First-principles data

the intermediate in the aqueous oxidation of the Si-Si bond of SiHF2-SiH3 (a cluster model of silicon) by H2O2 with NH3 (3 further explicit waters, etchant at 1 mol/L, its parts already together, multistep oxidation; at this point: adduct) was studied in B3LYP-D4/C-PCM, where its Si–Si_LG distance (LG: leaving group) equals 2.368 Å, its new Si–O bond length equals 1.794 Å and its entering group–reaction centre–leaving group bond angle equals 87 degrees.
Within HSE06 ΔSCF on r2SCAN geometries, an In atom (neighbours O at 2.06, 2.08, 2.11, 2.18 and 2.18 Å; nearest metal Zn at 3.24 Å; 2.16 Å from the defect) at an O vacancy (charge +2; the missing O was bonded to 2 In and 2 Ga; nearest metals In at 2.2 Å, Ga at 2.3 Å, Ga at 2.4 Å, In at 2.7 Å and Ga at 3.3 Å) in InGaZnO4 in the amorphous phase (remark: not checked against measurements; a learned potential made the glass; without the cell's charged background, about 0.2 eV higher per unit of positive charge) is found to have an In 3d core-level shift (CLS) from the mean In binding energy in the pristine film of 0.42 eV.
interstitial H at the (011) twin boundary in monoclinic HfO2 (most stable interstitial site, charge +1, one solute atom per 1.13 nm²) was studied in r2SCAN (remark: not checked against measurements; no finite-size charge correction; the two grains differ in potential), where its E_segr vs interstitial solute in bulk HfO2 (<0 = bound) equals -0.36 eV.
Within r2SCAN on HSE06 geometries, silicon substituting for indium neighboring oxygen substituting for phosphorus (SiIn–OP) in InP (charge +1, spin 1/2, about Cs symmetry, nucleus: In with 1 O at 2.27 Å and 3 P at 2.55 to 2.65 Å, 4.02 Å from the atom with the most spin) (remark: this charge is never the stable one; the isotropic part lacks core polarization; in a test radical the isotropic part was over 25% off the all-electron value) is found to have an isotropic hyperfine coupling constant a_iso for ¹¹⁵In of 149 MHz and a b(¹¹⁵In) (A∥ = a + 2b) of 10.9 MHz.